{"formula": "α-cristobalite SiO2(101) with 4.9 single silanols per nm²", "case": "band of the C-C stretch of CH3 bonded to C (mixed with the rock of CH3 bonded to C; skeletal bend at C bonded to three C and N; the highest in wavenumber of 3 such; 4 modes per cell) at the reacting site after the step O-H* + Mo(NtBu)2(NMe2)2 → O-Mo(NtBu)2(NMe2)* + HNMe2, 1.6 nm² cell", "xc": "PBEsol", "remark": "not checked against measurements; the product may have lower forms; rough, from few k-points", "sum of the two in-plane components of the infrared intensity per cell [km/mol]": 82}